First-principles data

Crystal	Symmetry	System	Functional	Result
Zn2HfO4	P4122	(100) surface	r²SCAN	surface energy 0.98 J/m2
zirconium aluminum nitride (Zr<sub>10</sub>Al<sub>6</sub>N)	P-31m, #162	non-spin-polarized	r²SCAN	density 5.46 g/cm³; cohesive energy 5.51 eV/atom; states at Fermi level 0.986 per eV per atom
Li4OCl2	I4/mmm	-	r²SCAN	volume 13.2 Å³/atom
intermetallic La<sub>3</sub>Pt<sub>2</sub>	R-3, #148	-	r²SCAN	formation energy -1.05 eV/atom
tin arsenide (Sn<sub>4</sub>As<sub>3</sub>)	R-3m, #166	-	r²SCAN	density 6.53 g/cm³; energy above competing phases 14 meV/atom; cohesive energy 3.15 eV/atom; states at Fermi level 0.28 per eV per atom
Ca<sub>8</sub>Y<sub>7</sub>Bi<sub>8</sub>SnSe<sub>32</sub>	C2/m, #12	-	HSEsol	calculated band gap 0.42 eV
barium magnesium molybdenum oxide (Ba<sub>2</sub>MgMoO<sub>6</sub>)	Fm-3m, #225	-	r²SCAN	bulk modulus 134 GPa
strontium manganese nitride (SrMnN<sub>2</sub>)	P2<sub>1</sub>/c, #14	(100) facet	r²SCAN	surface energy 0.68 J/m2